Calculated properties

We ran transition-state theory on RPBE//r2SCAN+rVV10 on the reaction SiHCl3(g) + H* → SiHCl2* + HCl(g) (exchange with a surface group; the two bonds swap partners) at a surface Si atom at a step's edge on H-covered Si(001)-2×1 with unrebonded SB steps (4.73 nm² cell) (remark: not checked against measurements) and found that its log10 of the number of barrier crossings per second per free site from the gas at 1 Torr, 400 °C is -21.1, its log10 of the number of barrier crossings per second per free site from the gas at 1 Torr, 600 °C is -15.8, its log10 of the number of barrier crossings per second per free site from the gas at 1 Torr, 800 °C is -12.4 and its log10 of the number of barrier crossings per second per free site from the gas at 1 Torr, 1000 °C is -10.0.

We ran transition-state theory on rev-vdW-DF2//r2SCAN+rVV10 on the reaction O-H* + SiH4 → O-SiH3* + H2 (first ligand exchange) on α-cristobalite SiO2(101) with single silanols (one OH per surface Si) at 4.9 per nm² (1.63 nm² supercell) (remark: r2SCAN+rVV10 missed its lab check on barriers) and found that its log10 of the number of barrier crossings per second per free site from the gas at 1 Torr, 100 °C is -16.1, its log10 of the number of barrier crossings per second per free site from the gas at 1 Torr, 200 °C is -12.2, its log10 of the number of barrier crossings per second per free site from the gas at 1 Torr, 300 °C is -9.6, its log10 of the number of barrier crossings per second per free site from the gas at 1 Torr, 400 °C is -7.8, its base-10 logarithm of the rate constant (s⁻¹) at 100 °C, with the adsorbed state as the initial state is -9.2 and its base-10 logarithm of the rate constant (s⁻¹) at 200 °C, with the adsorbed state as the initial state is -4.9.

When the reaction Si-H* + BCl3 → Si-BCl2* + HCl (ligand exchange on a hydrogen-ended surface) on H:Si0.5Ge0.5(100)-2×1 (two H per dimer, one on each atom) (1.22 nm² supercell) is calculated with transition-state theory on ωB97M-V//r2SCAN+rVV10 (remark: not checked against measurements; one random arrangement of the alloy), the log10 of the number of barrier crossings per second per free site from the gas at 1 Torr, 100 °C is -17.1, the log10 of the number of barrier crossings per second per free site from the gas at 1 Torr, 200 °C is -13.1, the log10 of the number of barrier crossings per second per free site from the gas at 1 Torr, 300 °C is -10.4, the log10 of the number of barrier crossings per second per free site from the gas at 1 Torr, 400 °C is -8.5, the base-10 logarithm of the rate constant (s⁻¹) at 100 °C, with the adsorbed state as the initial state is -10.5 and the base-10 logarithm of the rate constant (s⁻¹) at 200 °C, with the adsorbed state as the initial state is -5.7.

When the etch step (*Ge)2(*GeCl)GeCl + HF(g) → (*Ge)2(*GeCl)GeF + HCl(g) (HF replacing Cl) on (2×1) Ge(100) with one chlorine atom chemisorbed on each atom of the surface dimers (cell area 1.28 nm²) is calculated with transition-state theory on r2SCAN+rVV10 (remark: this method missed its lab check on barriers), the decadic logarithm of the barrier-crossing frequency per vacant site in s⁻¹ from the gas at 1 Torr and 25 °C is -8.4, the decadic logarithm of the barrier-crossing frequency per vacant site in s⁻¹ from the gas at 1 Torr and 250 °C is -3.6, the decadic logarithm of the barrier-crossing frequency per vacant site in s⁻¹ from the gas at 1 Torr and 600 °C is -1.0, the log10 of the forward rate constant (s⁻¹) at 25 °C, starting from the adsorbed reactant is -4.0, the log10 of the forward rate constant (s⁻¹) at 250 °C, starting from the adsorbed reactant is 3.2 and the log10 of the forward rate constant (s⁻¹) at 600 °C, starting from the adsorbed reactant is 7.0.